Calculated properties

| compound | case | theory | remark | mean NN distance d$_{NN}$ of Ge [Å] | shift of Ge away from its nominal lattice site [Å] | avg. NN bond length of the replaced host atom (undoped) [Å] |
|---|---|---|---|---|---|---|
| 2H-MoS2 (P63/mmc) with Ge on 2.08% of the S sites (7.7×10²⁰ cm⁻³) | bulk layered crystal, periodic array of neutral dopants, at the undoped r2SCAN+rVV10 lattice, site symmetry 3m | r2SCAN+rVV10 | not checked against measurements | 2.496 | 0.12 | 2.405 |